Simulation summary

Within r2SCAN, rhombohedral Tl2SrCr2O8 [R-3m, rhombohedral] is found to have a theoretical lowest direct bandgap including spin-orbit interaction of 2.76 eV.
Within r2SCAN+rVV10, monoclinic Cs2Mg3I8 [C2/m, monoclinic] is found to have a theoretical lowest direct bandgap including spin-orbit interaction of 3.38 eV.
Cs2AgAcI6 [P-3m1] was studied in r2SCAN+rVV10, where its theoretical lowest direct bandgap including spin-orbit interaction equals 2.89 eV.
Within r2SCAN, trigonal K3HgZn2F9 [P-3m1, trigonal] is found to have a theoretical lowest direct bandgap including spin-orbit interaction of 3.03 eV.